Computed values

Compound  Case  Method  Remark  C_Q (e²qQ/h) of ¹⁷O [MHz]
amorphous InGaZnO₄  O atom (bonded to 1 In, 2 Ga and 1 Zn; 2.78 Å from the defect) at an O vacancy holding one H (charge -1; as H on metal; the missing O was bonded to 2 In, 1 Ga and 1 Zn; nearest metals Zn at 1.6 Å, Ga at 2.2 Å, In at 2.4 Å, Ga at 3.1 Å and In at 3.3 Å)  HSE06 on r²SCAN geometries  such values missed their lab check; a learned potential made the glass; metals trap two of the electrons, and in HSE06 such forms are almost never as stable as charge +1  2.64